## hexagonal La2O3 [P-3m1], N on O's site, net spin 0 μB at charge +7 and 1 μB at charge +6, in a metastable form at charge +6
HSE06 results
remark: it has rearranged away from the named sites; one charge is never the lowest (negative U); an unsure charge correction
mass-weighted displacement ΔQ between the charge states (+7/+6): 5.99 amu^½ Å
largest displacement of an atom between the charge states (+7/+6): 0.31 Å

## monoclinic HfO2 [No. 14], magnesium–sulfur complex (Mg_Hf–S_O), charge -1, spin 1/2, on the O site with 3 Hf at a mean 2.08 Å, about C1 symmetry, nucleus: O with 4 Hf at 2.14 to 2.23 Å, 2.9 Å from the atom with the most spin
HSE06 results
remark: this charge is never the stable one
principal ¹⁷O hyperfine value (smallest in size): -5.24 MHz
principal ¹⁷O hyperfine value (middle in size): -5.27 MHz
principal ¹⁷O hyperfine value (largest in size): -19.3 MHz
core-polarization part of the isotropic ¹⁷O hyperfine coupling: 3.73 MHz

## cubic HfC [No. 225], platinum diffusing by the vacancy mechanism, replacing carbon, with a carbon-site vacancy as its partner
optB86b-vdW on r2SCAN geometries results
remark: not checked against measurements
solute-vacancy binding energy (positive if they attract): 0.23 eV

## wurtzite GaN [P63mc], Mg on Ga's site next to interstitial F, charge -1, spin 1/2, about Cs symmetry, nucleus: Ga with 4 N at 1.95 to 1.96 Å, 2.7 Å from the atom with the most spin
HSE06 results
quadrupole coupling eQVzz/h of ⁶⁹Ga: 4.99 MHz
field-gradient asymmetry η: 0.76
net spin on the atom (in its Voronoi cell): -0.001 electrons
net s spin on the atom (in its PAW sphere): -0.002 electrons
net p spin on the atom (in its PAW sphere): -0.004 electrons
net d spin on the atom (in its PAW sphere): 0.002 electrons

## alpha-Al2O3 [No. 167], calcium–hafnium complex (Ca_Al–Hf_Al), charge -1, spin 1/2, about C3 symmetry, nucleus: Hf with 6 O at 2.06 to 2.13 Å, part of the defect and with the most spin
HSE06 results
net spin on the atom (in its Voronoi cell): 0.612 electrons
net s spin on the atom (in its PAW sphere): 0.006 electrons
net p spin on the atom (in its PAW sphere): 0.004 electrons
net d spin on the atom (in its PAW sphere): 0.564 electrons

## gaseous In(OMe)3, name: trimethoxoindium
G0W0@ωB97X-D3(BJ)//ωB97X-D3(BJ) results
remark: not checked against measurements
binding energy of occupied level 8 (counted from the highest, with levels of like energy grouped): 16.2 eV
binding energy of occupied level 9 (counted from the highest, with levels of like energy grouped): 21.7 eV
binding energy of occupied level 10 (counted from the highest, with levels of like energy grouped): 25.1 eV
binding energy of occupied level 11 (counted from the highest, with levels of like energy grouped): 30.2 eV

## 4H-SiC(11-20), bare, etch step CHF3(g) → CF2 (on 1 C and 1 Si) + F (on 1 Si) + H (on 1 C) (CHF3 breaking its C-F bond), periodic surface cell, 1.07 nm² in area
HSE06-D3(BJ)//r2SCAN+rVV10 results
remark: not checked against measurements; other bonds change too
activation barrier (from the adsorbed state): 0.31 eV
transition-state energy (relative to the separated reactants): -0.09 eV
reverse barrier: 2.99 eV
overall barrier (largest rise from any state to a later one): 0.31 eV

## α-cristobalite SiO2(101) with 4.9 single silanols per nm², reaction Ni(CO)4 → Ni(CO)3* + CO (neutral ligand's displacement), 1.63 nm² cell
transition-state theory on HSE06-D3(BJ)//r2SCAN+rVV10 results
remark: not checked against measurements
log10 of the rate of crossing the barrier in s⁻¹ (from the gas at 1 Torr, per free site, 100 °C): -5.6
log10 of the rate of crossing the barrier in s⁻¹ (from the gas at 1 Torr, per free site, 200 °C): -3.9
log10 of the rate of crossing the barrier in s⁻¹ (from the gas at 1 Torr, per free site, 300 °C): -2.7
log10 of the rate of crossing the barrier in s⁻¹ (from the gas at 1 Torr, per free site, 400 °C): -1.9
log10 of the rate constant of crossing the barrier in s⁻¹ (from the adsorbed state, 100 °C): -0.3
log10 of the rate constant of crossing the barrier in s⁻¹ (from the adsorbed state, 200 °C): 2.7

## Ge-Ge scission by OH⁻(aq) (Ge model cluster: Ge(OH)F2-GeH3), microsolvated by 3 extra waters, 1 mol/L etchant, associative route
PBE0-D3(BJ)/SMD//B3LYP-D4 results
remark: this method missed its lab check
Gibbs energy of the product complex relative to the separated reactants (25 °C): -43.3 kJ/mol

## O-vacancy defect near the interface of an amorphous HfO2 film on amorphous Al2O3, depth in a-HfO2 = 0.9 Å, relative to interface 1
r²SCAN results
remark: one site in one model; a metastable level in HSE06; a nearby site is lower; a lower state of another sort isn't counted; the same calculation in HSE06 missed its lab check
transition level above valence band of amorphous HfO2 (+1/0): 2.46 eV

## a-InGaZnO (In:Ga:Zn = 2:1:2), Zn atom (bonded to 4 O and 1 H; to 5 O without the defect; 1.68 Å from the defect) at interstitial H (charge -1; as H on metal; nearest metals Zn at 1.7 Å, Zn at 1.7 Å, In at 3.2 Å, In at 3.2 Å and Zn at 3.5 Å)
r²SCAN results
remark: not checked against measurements; a learned potential made the glass; usually not the lowest form at this charge; without the cell's charged background, about 0.2 eV higher per unit of positive charge; with the core hole its sign may differ
initial-state Zn 1s binding-energy shift (relative to its element's mean in the defect-free film): -0.07 eV
initial-state Zn 1s binding-energy shift (relative to the same atom without the defect): 0.17 eV

## short-circuited thin-film capacitor of (001)-oriented P4mm PbTiO3 contacted by the RuO2 planes of two SrRuO3(001) electrodes, 17 cation planes thick, ending in PbO, cubic perovskite SrRuO3 strained to fit the film, abrupt single-domain model, with La in place of all the outermost cations at its top interface, polarized away from the top interface, reached by spontaneous reversal from the opposite polarity
RPBE on r2SCAN+rVV10 geometries results
remark: not checked against measurements; sensitive to spin; carriers spilled into the film in r2SCAN+rVV10, so barriers and fields reflect a pinned band edge, not the interface; a band edge is near the Fermi level in r2SCAN+rVV10, so carriers may spill into the film in the reference capacitor
shift of the top interface's electron barrier from the stoichiometric interface's (with the stoichiometric capacitor polarized the opposite way): 0.68 eV

## reaction of H3O⁺(aq) with the SiO2 model cluster Si(OH)3-OSiH3 that hydrolyzes the Si–O bond, microsolvated by 4 extra waters, 1 mol/L etchant, associative route
PBE0-D3(BJ)/SMD//B3LYP-D4 results
remark: this method missed its lab check; probably too high, as the hydronium must stay beside the bond
Gibbs energy of the reactant complex relative to the separated reactants (25 °C): 20.4 kJ/mol
Gibbs energy of the first intermediate relative to the separated reactants (adduct, 25 °C): 63.1 kJ/mol
Gibbs energy of the second intermediate relative to the separated reactants (adduct, 25 °C): 81.3 kJ/mol
Gibbs energy of the third transition state relative to the separated reactants (Si-O breaks and 2 H transfers, 25 °C): 80.9 kJ/mol
Gibbs energy of the product complex relative to the separated reactants (25 °C): 35.3 kJ/mol

## tausonite (SrTiO3), substitutional gold on the titanium site (Au_Ti)
r²SCAN results
distance from the Au atom to its nearest neighbour, O (charge -3): 1.98 Å
displacement of the Au atom from the lattice site (charge -3): 0.99 Å

## Si–N bond rupture upon H3PO4 attack on the silicon nitride model compound Si(NH2)2(OH)-NHSiH3 in aqueous media, no extra explicit H2O, [etchant] = 1 M, associative mechanism
ωB97M-V/SMD//B3LYP-D4 results
remark: this method missed its lab check
electronic energy of the fourth transition state relative to the separated reactants (Si-N breaks): -95.3 kJ/mol
electronic energy of the product complex relative to the separated reactants: -142.1 kJ/mol

## Ni2Al3 [P-3m1], neutral Al vacancy
RPBE on r2SCAN geometries results
remark: not checked against measurements
formation energy (against bulk Al): 2.77 eV

## the gas-phase dissociative ionization e⁻ + GaMe2(hmds) → GaMe(hmds)⁺ + CH3 + 2 e⁻, hmds: bis(trimethylsilyl)amido
B2GP-PLYP-D3(BJ)//ωB97X-D3(BJ) results
remark: not checked against measurements
thermochemical threshold energy at 0 K: 8.62 eV

## rutile GeO2, gallium–silicon complex (Ga_Ge–Si_Ge), charge-state-specific ground-state geometry
HSE06 results
remark: the supercell may bias an open shell's anisotropy; a charge isn't stable at this strain; not checked against measurements
transition level above the valence band top at -2% biaxial strain in the (001) plane (+1/0): -0.014 eV

## TiSi2 [Cmcm], Cr migration by the interstitial mechanism, axes a < c < b
r²SCAN results
remark: not checked against measurements
migration barrier (within the (010) plane): 3.13 eV
upper bound on the migration barrier (in all three dimensions): 4.02 eV
solution energy at the highest saddle (against bulk Cr): 5.22 eV

## thermal ALD of Mo5Si3 on Si-terminated Mo5Si3(110) using MoCl5, SiCl4 and H2 in sequence, doses: 10 Pa for 2 s then 100 Pa for 10 s then 100 Pa for 10 s, with 5 s purges
a mean-field microkinetic model on RPBE//rev-vdW-DF2 (worse than guessing on published processes) results
remark: this model missed its lab check; saturation is unsure, as dense layers rebuild the surface; no growth of Mo5Si3, with solid MoCl2 favoured; that may be false, as this functional puts deposition too far uphill; not yet steady
net Mo growth per cycle (100 °C): 0.00 atoms/nm²
net Si growth per cycle (100 °C): -0.0050 atoms/nm²

## m-Hf0.5Zr0.5O2 (111) slab in vacuum (P21/c, 6 cation layers), Hf and Zr in alternate planes, bare, doped with 2 N for O and 1 O vacancy per 49 Å² cell, dopants in the second cation layer
PBEsol on r2SCAN+rVV10 geometries results
remark: not checked against measurements; includes a lasting rearrangement of the host
solution energy (taking up NH3 and giving off H2O): 2.584 eV per N
change on doping in the vacuum-level step (face near the dopants minus far face): -0.65 eV

## arsenic-substituted Al0.75Sc0.25N in the wurtzite structure at an anion-site concentration of 8.33%, zero stress, single Al36Sc12N44As4 SQS, lowest-energy unconstrained switching path found, 48 f.u. reversed
LDA results
remark: not checked against measurements
switching barrier: 74.1 meV per formula unit

## the aqueous cleavage of the Si-N bond of SiF3-N(SiH3)2 (a cluster model of silicon nitride) by H3PO4, 1 further explicit water, etchant at 1 mol/L, associative path
LC-ωPBE-D3(BJ)/SMD//B3LYP-D4 results
remark: this method missed its lab check; ωB97M-V's Si-N barriers are far below those from measured etch rates
Gibbs energy barrier at 25 °C (largest rise from the reactants or any minimum reached first): 36.3 kJ/mol
log10 of the Eyring rate per bond in s⁻¹ (25 °C, 1 mol/L of etchant): 6.4

## amorphous TiSi2O6, one NO molecule, at one cell's lowest site, centred 2.49 Å from the nearest atom of the undisturbed glass, closest contact N to Ti 2.73 Å
PBE0-D3(BJ) on r2SCAN+rVV10 geometries results
remark: not checked against measurements; a learned potential made the glass; bonds of the glass change; the search can miss sites where the gas takes an electron or reacts; counted from a lower form of the glass
solution energy (from the free gas, negative if bound): -0.23 eV

## bare β-Si3N4 (10-10) surface, surface N atom (bonded to 2 Si, and to B of the adsorbate; level with the adsorbate-free surface's top heavy atom) beside reacted BCl3 (split into BCl2 (on N) and Cl (on Si)), 0.76 nm⁻² coverage
PBEsol ΔSCF on r2SCAN+rVV10 geometries results
remark: its lab check passed, but had no case like this; other products may be lower
core-level N 1s binding energy (from the vacuum level of the adsorbate-free surface, calibrated to one measured line): 403.74 eV
core-level N 1s binding-energy shift (relative to the substrate's own line): 0.08 eV

## unfunctionalized RuO2(110), ordered monolayer of the phosphonic acid C6H7O3P (R-PO(OH)2 → RPO3H* + H*, R = phenyl, H* on a surface anion)
BEEF-vdW on rev-vdW-DF2 geometries results
remark: this kind of calculation missed its lab check; r2SCAN+rVV10's magnetism here may be an artefact; at one density or more, not every molecule is bonded to the surface; at one density or more, protons moved, so the layer isn't quite the equation's product; at one density or more, without spin, though the layer may be magnetic
packing density with the lowest energy per molecule (out of 2.55, 3.4 and 5.1): 2.55 molecules/nm²

## cubic MgZn3Se4 [No. 215], substitutional titanium on the zinc site (Ti_Zn), alloy with ordered site occupancies
r2SCAN with HSE06 band edges results
remark: such peaks were too low in GaN; this method missed its lab check on levels
emission peak if radiative (hole capture at charge 0): 1.34 eV

## the first transition state in the aqueous cleavage of the Si-O bond of Si(CH3)2F-OSiH3 (a cluster model of a low-k organosilicate) by water (helped by H3PO4), 3 further explicit waters, etchant at 1 mol/L, associative path; at this point: Si-O forms
ωB97M-V/SMD//B3LYP-D4 results
Si-O Wiberg bond order (bond to the leaving group): 0.67
intrinsic atomic orbital charge on the central Si: 1.72 e
intrinsic atomic orbital charge on the leaving O: -0.98 e
Si-O Wiberg bond order (forming bond): 0.21

## GB diffusion of Cl in the Σ5 (310)[001] symmetric tilt GB of fcc Ag
r²SCAN results
remark: this method missed its lab check
migration barrier of the pair of substitutional Cl and a vacancy on Ag sites (along [001]): 0.71 eV
migration barrier of the pair of substitutional Cl and a vacancy on Ag sites (along [1-30]): 0.82 eV
migration barrier of the Cl interstitial or interstitialcy (along [001]): 0.42 eV
migration barrier of the Cl interstitial or interstitialcy (along [1-30]): 0.65 eV

## Si(110) with singly terminated top-layer atoms (7.2 per nm² carrying F instead of H, any others keeping H), recoil ejection of SiF from the surface, 8.874 eV of recoil energy imparted along the outward normal to the entire SiF moiety, attached via 3 Si–Si bonds with its Si lying 1.33 Å beneath the topmost atom, 1.25 nm² simulation cell, 0 K, single run
r2SCAN molecular dynamics results
largest displacement in the slab (as the SiF comes clear): 1.36 Å

## cubic Y2O3 [Ia-3], Bi on Y's site, on the Y site with 6 O neighbours at a mean 2.28 Å, net spin 1 μB at charge +1 and 0 μB at charge 0
HISS results
remark: one charge is never the lowest (negative U); the host also self-traps holes; such barriers missed their lab check, and real ones can be far lower
classical capture barrier from the configuration-coordinate curves (hole capture at charge 0): 0.31 eV
Marcus capture barrier (hole capture at charge 0): 0.21 eV

## thermal Ir ALD on Ir(100) using (MeCp)Ir(COD) followed by NH3, doses: 10 Pa for 2 s then 100 Pa for 10 s, with 5 s purges, cod: 1,5-cyclooctadiene
a mean-field microkinetic model on r2SCAN+rVV10//rev-vdW-DF2 (worse than guessing on published processes) results
remark: this model missed its lab check; the model has no sink for the precursor's carbon, so any that stays limits growth; no sign that the precursor is stable
highest temperature of the ALD window (scanned from 50 to 400 °C): 400 °C